DFT results

1. one added water molecule (whole or as two hydroxyls) in amorphous Ga-Zn oxide (Ga:Zn = 1:2), charge 0, as two hydroxyls, with O bonded to Ga at 1.87 Å, Zn at 1.98 Å, and O bonded to Zn at 1.95 Å, Zn at 2.03 Å, Zn at 2.05 Å: r2SCAN meta-GGA (remark: a learned potential made the glass) highest harmonic wavenumber of the defect's atoms, with the host held 2928 cm-1, mean Bader charge of that O -1.31 e
2. shorted parallel-plate capacitor made of (0001)-oriented WZ GaN and (111)-oriented, zirconium-terminated ZrN electrodes, 8 cation planes thick, rock-salt ZrN strained to fit the film, abrupt single-domain model, planes counted from the interface that the polarization points away from: r²SCAN+rVV10 (remark: not checked against measurements) out-of-plane polar cation-anion offset in cation plane 1 0.75 Å, out-of-plane polar cation-anion offset in cation plane 2 0.66 Å, out-of-plane polar cation-anion offset in cation plane 3 0.66 Å, out-of-plane polar cation-anion offset in cation plane 4 0.66 Å, out-of-plane polar cation-anion offset in cation plane 5 0.66 Å, out-of-plane polar cation-anion offset in cation plane 6 0.66 Å
3. one Ar atom on free-standing monolayer 1H-MoS2 with two neighbouring S vacancies in the upper face: HSE06-D3(BJ) on r²SCAN+rVV10 geometries (remark: r2SCAN+rVV10 missed its lab check on the few such cases measured) adsorption energy (in its physisorption well on the upper side, negative if bound) -0.180 eV
4. gaseous CrOBr3⁺, singlet, cation of: tribromooxochromium: ωB97M-V//ωB97X-D3(BJ) (remark: a ground state's spin is unsure) electronic energy of the triplet relative to the singlet 0.08 eV